Computed values

Calculations on the initial uptake of trimethylgallium with no inhibitor on bare Mo(110) versus amorphous HfO2 with 6.7 OH per nm² (precursor at 10 Pa) with transition-state theory on rev-vdW-DF2//r2SCAN+rVV10 (no better than guessing on published processes) (remark: this method missed its lab check on sticking probabilities; first steps on ideal surfaces, not a film's selectivity; one patch of a glass that a learned potential made; this approach missed its lab check on selectivity; uptake on Mo(110) may be too high) yield a lg of the substrate-to-substrate uptake rate ratio, Mo(110) divided by HfO₂, T = 150 °C of 0.9, a lg of the substrate-to-substrate uptake rate ratio, Mo(110) divided by HfO₂, T = 250 °C of 1.8 and a lg of the substrate-to-substrate uptake rate ratio, Mo(110) divided by HfO₂, T = 350 °C of 2.4.